Simulation summary

When a La_B center in zinc blende BN is calculated with r²SCAN, the net atomic charge of La from Bader analysis, defect charge state +2 is 1.90 e, the net atomic charge of La from Bader analysis, defect charge state +1 is 1.82 e and the net atomic charge of La from Bader analysis, defect charge state 0 is 1.76 e.
When La-for-Ti substitution in a monoclinic ZrO2(010) stack with TiN(001) electrodes on both sides and 5.5 extra O per nm² (electrode plane in contact with the oxide, interface 1, first shell of 5 N + 1 O, defect coverage 9.2×10¹³ cm⁻²) is calculated with PBEsol (remark: one site in one model), the Bader partial charge of La is 1.85 e.
We ran r2SCAN+rVV10 on a top La atom (originally bonded to 9 F) carrying 1 NMe2 (the surface has 1 F fewer) on LaF3 surface with (0001) orientation (1.33 nm² supercell) and found that its q_Bader(La) is 2.34 e, its total Bader charge on the ligands is -0.65 e, its displacement of the La atom away from the surface is 0.02 angstrom, its shortest bond length between the La atom and the surface is 2.40 angstrom and its remaining surface coordination of the La atom, ligands excluded is 8.
When a La_Hf center in 1T-HfS2 is calculated with r2SCAN+rVV10, the net atomic charge of La from Bader analysis, defect charge state +3 is 1.95 e and the net atomic charge of La from Bader analysis, defect charge state -1 is 1.82 e.
When La on Ta's site in a stack of amorphous Al2O3 between TaN(001) electrodes with 4.8 more O per nm² (0.8 Å from the electrode's outer plane at interface 1, at a site bonded to 5 N + 1 O, 8.0×10¹³ per cm²) is calculated with PBEsol (remark: one site in one model), the Bader partial charge of La is 1.93 e.
When La on Mo's site in a stack of amorphous Al2O3 between Mo(110) electrodes (0.8 Å from the electrode's outer plane at interface 1, at a site bonded to 3 Al + 10 Mo, 8.9×10¹³ per cm²) is calculated with PBEsol (remark: one site in one model), the Bader partial charge of La is 0.83 e.
We ran r2SCAN+rVV10 on a La_Zn center in sphalerite ZnTe and found that its net atomic charge of La from Bader analysis, defect charge state +1 is 1.67 e.
When a La_B center in Al7BN8 (#8) (ordered alloy) is calculated with r²SCAN (remark: this charge state isn't settled; may be far off, from a poor partition), the net atomic charge of La from Bader analysis, defect charge state -2 is 1.81 e.